crystal	case	functional	remark	result
fluorinated monoclinic HfO2(-111), with 18.3 F per nm²	C atom (bonded to H and 2 C) of intact adsorbed hexafluoroacetylacetone (enol), coverage 0.76 per nm²	r2SCAN ΔSCF on r2SCAN+rVV10 geometries	its lab check passed, but had no case like this; the surface is metastable, as it has a lower form; a bond of the surface opens	core-level C 1s binding energy (from the vacuum level of the adsorbate-free surface, calibrated to one measured line) 291.77 eV
gaseous butanol (BuOH)	C atom (bonded to 2 H and 2 C; C-C 1.52 Å), isolated molecule	HSE06 ΔSCF on r2SCAN+rVV10 geometries	-	core-level C 1s binding energy (from the vacuum level, calibrated to one measured line) 290.41 eV; core-level C 1s binding-energy shift (relative to C bonded to 4 H in gaseous CH4) -0.43 eV